crystal; symmetry; method; harmonic mean of the directional hole effective masses [m_e]
SnSi4C5; R3m; DFT (PBE); 0.620